First-principles data

amorphous InGaZnO4 (cooled at 270 K/ps), O atom (of a hydroxyl; neighbours In at 2.14 Å (which has 6 O), In at 2.45 Å (6 O); H at 0.970 Å; 0.97 Å from the defect) at interstitial H (charge -1; as a hydroxyl; nearest metals Zn at 2.5 Å, In at 2.7 Å, Ga at 2.9 Å, In at 3.0 Å and In at 3.0 Å)
functional: r2SCAN
remark: not checked against measurements; a learned potential made the glass; it may ionize in a larger cell; metals trap two of the electrons, and in HSE06 such forms are almost never as stable as charge +1; without the cell's charged background, about 0.2 eV higher per unit of positive charge; with the core hole its sign may differ
initial-state O 1s binding-energy shift (relative to its element's mean in the defect-free film): 0.06 eV
initial-state O 1s binding-energy shift (relative to the same atom without the defect): 0.45 eV